Simulation summary

At the r2SCAN+rVV10 level, the etch step (*Si)2(*SiH)Si(OH) + H2O(g) + NH3(g) → (*Si)2Si(OH)2 + *SiH2 + NH3(g) (H2O breaking the Si-Si dimer bond, with NH3 as the proton's relay) on H-terminated Si(100)-(2×1), one H per dimer atom (surface area of 1.18 nm² per cell) (remark: the saddle covers only part of the step) shows a zero-point energy correction to the activation barrier, relative to the adsorbed state of 0.02 eV and a zero-point energy correction to the transition-state energy, relative to the separated reactants of 0.21 eV.